Calculated properties

MACE-MPA-0 (machine-learned potential) run on monoclinic ordered W0.625Mo0.375 [Pm] finished: Voigt–Reuss–Hill shear modulus = 64.59 GPa, Young's modulus (Voigt–Reuss–Hill average) = 179.4 GPa, isotropic Poisson ratio (VRH) = 0.388, aggregate compressional wave velocity VP = 4.768 km/s, aggregate shear-wave velocity VS = 2.037 km/s, Debye temperature from elastic constants = 271.5 K